## tetragonal nickel rhodium indium carbide NiRh<sub>2</sub>InC (P4/mmm, no. 123)
DFT-r2SCAN results
R at λ = 450 nm: 43 %
R at λ = 550 nm: 48 %
R at λ = 633 nm: 46 %
R at λ = 650 nm: 47 %

## orthorhombic intermetallic HfIr<sub>6</sub>Ga<sub>5</sub> (Immm, no. 71)
DFT-r2SCAN results
R at λ = 450 nm: 45 %
R at λ = 550 nm: 49 %
R at λ = 633 nm: 52 %
R at λ = 650 nm: 53 %

## orthorhombic palladium platinum arsenide PdPt<sub>3</sub>As (Cmcm, no. 63)
DFT-r2SCAN results
R at λ = 450 nm: 52 %
R at λ = 550 nm: 56 %
R at λ = 633 nm: 58 %
R at λ = 650 nm: 59 %

## monoclinic yttrium selenide Y<sub>6</sub>Se<sub>5</sub> (C2/m, no. 12)
r2SCAN+rVV10 results
R at λ = 450 nm: 36 %
R at λ = 550 nm: 56 %
R at λ = 633 nm: 66 %
R at λ = 650 nm: 67 %

## Ca2ZnAl2 (C2/m)
DFT-r2SCAN results
R at λ = 450 nm: 54 %
R at λ = 550 nm: 59 %
R at λ = 633 nm: 61 %
R at λ = 650 nm: 61 %

## tetragonal intermetallic Mg<sub>2</sub>Ni (I4/mmm, no. 139)
DFT-r2SCAN results
R at λ = 450 nm: 59 %
R at λ = 550 nm: 58 %
R at λ = 633 nm: 56 %
R at λ = 650 nm: 56 %

## La2Pt4InGa3 (P-4m2)
DFT-r2SCAN results
R at λ = 450 nm: 42 %
R at λ = 550 nm: 54 %
R at λ = 633 nm: 55 %
R at λ = 650 nm: 55 %

## tetragonal intermetallic YScAu<sub>4</sub> (P4/mmm, no. 123)
DFT-r2SCAN results
R at λ = 450 nm: 47 %
R at λ = 550 nm: 51 %
R at λ = 633 nm: 56 %
R at λ = 650 nm: 55 %